Simulation summary

Calculations on TiS2 (P-3m1) ([1-100] axis strained by +2.4%, remaining dimensions unchanged) with GFN1-xTB (tight binding) (remark: doubtful: it relaxed to a cell whose proportions differ from the given one's by over 8%) yield a density of states within about 0.2 eV of the Fermi level of 0.380 states/eV per atom, a mean Fermi velocity of 0.994 10⁵ m/s, an energy relative to the unstrained cell of 3.876 meV/atom and a uniaxial stress, positive in tension of 2.583 GPa.
Calculations on ReSTe (P-6m2) with PBE+D3(BJ) yield a density of states within about 0.2 eV of the Fermi level of 0.848 states/eV per atom, a shear modulus (Hill average) of 22.76 GPa, a Young's modulus (Hill average) of 59.13 GPa, an elastic constant C11 of 94.14 GPa, an elastic constant C12 of 63.11 GPa and an elastic constant C13 of 19.61 GPa.
With DFT-PBEsol, we obtain for Cu3Ir3W2 (P-4m2) (at p = 15 GPa) a density of states within about 0.2 eV of the Fermi level of 0.866 states/eV per atom.
Calculations on Pt2Co3Mn3 (P4mm) ((001)-plane biaxial strain: +1%) with DFT-PBEsol (remark: not the ground state) yield a density of states within about 0.2 eV of the Fermi level of 0.986 states/eV per atom, a spin polarisation near the Fermi level of -35.46 % and a largest spin moment on one atom of 3.470 μB.
Calculations on TiHfSSe3 (P3m1) ([11-20] axis strained uniaxially by +0.75%) with PBE+D3(BJ) (remark: doubtful) yield a density of states within about 0.2 eV of the Fermi level of 0.154 states/eV per atom.
Calculations on Zr2Hf3N5 (R-3m) ([010] axis strained uniaxially by +1.5%) with DFT (LDA) yield a density of states within about 0.2 eV of the Fermi level of 0.296 states/eV per atom, an energy relative to the unstrained cell of 3.136 meV/atom and a uniaxial stress, positive in tension of 5.828 GPa.
Calculations on IrO2 (P4_2/mnm) with LAK yield a density of states within about 0.2 eV of the Fermi level of 0.485 states/eV per atom.
Calculations on In2NAs (R3m) (-2% uniaxial strain along [0001]) with DFT (r2SCAN) yield a density of states within about 0.2 eV of the Fermi level of 0.102 states/eV per atom, an energy relative to the unstrained cell of 3.509 meV/atom and a uniaxial stress, positive in tension of -2.648 GPa.